Calculated properties

At the SCAN+rVV10 level, B2 TiRu (uniaxial [111] strain of -1.5%) shows a near-Fermi-level density of states (DOS, window half-width ≈ 0.2 eV) of 0.217 states/eV per atom, a Fermi velocity averaged over the Fermi surface of 7.085 10⁵ m/s, an energy difference ΔE with respect to the unstrained lattice of 2.615 meV atom⁻¹ and an axial stress under uniaxial loading (tensile positive) of -3.953 GPa. At the DFT-PBEsol level, Pb<sub>4</sub>N<sub>2</sub>HBr (R-3m, #166) shows a calculated energy band gap of 0.00 eV.